At the BLYP level, MnSnCl6 (R3) (+3% biaxial strain in the (0001) plane) shows a net spin moment of 0.62 μB/atom.
According to PET-MAD-S 1.6 (machine-learned potential), TaNbW2As8 (Cm, monoclinic) (-3% biaxial strain in the (100) plane) has a total energy per atom referenced to zero strain of 24.01 meV atom⁻¹ and a mean in-plane normal stress in the tension-positive convention of -7.674 GPa.
At the PET-MAD-S 1.6 (machine-learned potential) level, Li2Ca4ZnCd (R-3m) (+3% biaxial strain in the (0001) plane, other dimensions held) shows a total energy per atom referenced to zero strain of 9.452 meV atom⁻¹ and a mean in-plane normal stress in the tension-positive convention of 1.703 GPa.
According to HSE06@PBE, CdZnBr4 (P2/m) has a calculated band-gap energy of 3.91 eV.
According to GGA-PBEsol, GeSi2 (Cm, monoclinic) (-2% uniaxial strain along [010]) has a total energy per atom referenced to zero strain of 4.005 meV atom⁻¹ and a σ (uniaxial, tension positive) of -3.116 GPa.
According to GGA-PBEsol, TaSiC2 (P3m1, trigonal) has an electronic density of states near the Fermi level (within about 0.4 eV) of 0.358 states/eV per atom.
According to r²SCAN, TiTa2NbN4 (P2/m, monoclinic) (at 3 GPa) has a calculated band-gap energy of 0.00 eV.
At the SevenNet-0 (machine-learned potential) level, TaNbCo6 (P-6m2) (+3.6% uniaxial strain along [1-100], other dimensions held) shows a total energy per atom referenced to zero strain of 12.68 meV atom⁻¹ and a σ (uniaxial, tension positive) of 8.982 GPa.
According to r²SCAN, a 2D form of Sb2Te3 has an ionization potential of 5.04 eV.
According to GGA-PBE, RuCo4Si10 (I4/mmm, tetragonal) (+2% biaxial strain in the (001) plane, other dimensions held) has an electronic density of states near the Fermi level (within about 0.4 eV) of 0.438 states/eV per atom, a total energy per atom referenced to zero strain of 11.35 meV atom⁻¹ and a mean in-plane normal stress in the tension-positive convention of 6.457 GPa.
According to GGA-PBE, a sheet of Ge2NCl has an electron affinity of 4.04 eV.
At the r²SCAN level, baddeleyite (ZrO2) shows an energy relative to the fluorite phase of -56.16 meV atom⁻¹.
According to SevenNet-0 (machine-learned potential), MoCoNiSi6 (P3m1, trigonal) has a lowest optical phonon frequency at Γ (imaginary shown as negative) of 83.16 cm-1.
According to LAK, Ag2InSn (P4/mmm, tetragonal) (+3% biaxial strain in the (001) plane) (remark: doubtful) has an average vF of 11.14 10⁵ m/s.
According to revPBE+D3(BJ), a 2D form of BiSb5Se3Te6 (-1.5% uniaxial strain along a shortest lattice vector) has an orientationally averaged effective hole mass (harmonic average) of 0.229 m_e.
At the r2SCAN+D3(BJ) level, Sn6PbSi3 (Cm, monoclinic) (-4.5% uniaxial strain along [100]) shows an electronic density of states near the Fermi level (within about 0.2 eV) of 0.035 states/eV per atom.
According to GGA-PBE, HfTiGe2 (Pmma) (+2% biaxial strain in the (001) plane) has an electronic density of states near the Fermi level (within about 0.2 eV) of 0.489 states/eV per atom.
According to SevenNet-0 (machine-learned potential), Ba2Hf2O5S (I4/mmm) (-0.75% uniaxial strain along [110]) has a volume of 16.4 Å3/atom.
According to GGA-PBE, SnC (Fm-3m) has a single-crystal elastic constant C44 of 91.94 GPa, a Poisson's ratio (Voigt–Reuss–Hill average) of 0.225, an isotropic aggregate VP of 5.514 km/s, a shear sound speed (polycrystalline) of 3.285 km/s and a θD from elastic constants of 444.8 K.
According to GGA-PBE, Mn3ZnC (Pm-3m) (spins ferromagnetic) has a net spin moment of 1.15 μB/atom. Experimentally, Mn3ZnC (perovskite, Pm-3m) has a saturation moment per atom of 0.948 μB (ferromagnetic, per Mn atom).
At the rev-vdW-DF2 level, AgCuSnBi (P3m1, trigonal) shows an electronic density of states near the Fermi level (within about 0.2 eV) of 0.410 states/eV per atom and an average vF of 8.200 10⁵ m/s.
According to GGA-PBEsol, CdZnF4 (Cmmm) (at 12 GPa) has a lowest optical phonon frequency at Γ (imaginary shown as negative) of -105.1 cm-1.
At the PET-OMAD-S+D3(BJ) (machine-learned potential) level, Al4SbAs3 (P-43m, cubic) shows a B0 of 67 GPa.
According to GGA-PBE, HfZr3O8 (C222, orthorhombic) (remark: doubtful) has an orientationally averaged effective hole mass (harmonic average) of 1.193 m_e.